DFT results

Compound, Symmetry, System, Functional, Remark, Result
β-gallium sesquioxide, No. 12, "Ca-on-Ga substitution paired with a H interstitial, on the Ga site with 6 O neighbours at a mean 2.00 Å, net spin 1 μB at charge +1 and 0 μB at charge 0", HSE06, "from an extrapolated curve; such barriers missed their lab check, and real ones can be far lower", "non-radiative electron-capture barrier by Marcus theory, starting from charge state +1 1.51 eV"
diamond cubic Si, Fd-3m, "S on Si's site next to interstitial O, net spin 1 μB at charge +1 and 0 μB at charge 0, in a metastable form at charge 0", DD-r2SCAN, "other motions may carry the capture; the carrier changes its orbital on the way; from an extrapolated curve; such barriers missed their lab check, and real ones can be far lower", "Eb (Marcus), hole capture, q = 0 0.62 eV"
alpha-quartz silicon(IV) oxide, No. 154, "Al-on-Si substitution paired with a F interstitial, net spin 0 μB at charge 0 and 1 μB at charge -1", DD-r2SCAN, "the same atoms are lower as another defect; a lower electronic state was found; the carrier changes its orbital on the way; one vibration describes it poorly; such barriers missed their lab check, and real ones can be far lower", "non-radiative electron-capture barrier by Marcus theory, starting from charge state 0 0.21 eV; Eb,p (classical, CC diagram, q = -1 before capture) 0.02 eV; Eb (Marcus), hole capture, q = -1 0.05 eV"